compound, space group, method, result, measured
Cs₂SO₄, Pnma, r2SCAN+D3, highest Γ phonon frequency (with NAC) 1155 cm⁻¹, -
monoclinic GaTe, C2/m, r2SCANh, highest Γ phonon frequency (with NAC) 287 cm⁻¹, -
cubic BaF₂, Fm3̄m, revPBE, highest Γ phonon frequency (with NAC) 311 cm⁻¹; zone-center LO phonon frequency 311 cm⁻¹, "zone-centre LO phonon = 333 cm⁻¹ (fluorite, 100 K)"
NdGaO3, Pnma, r2SCAN+D3, highest Γ phonon frequency (with NAC) 707 cm⁻¹, -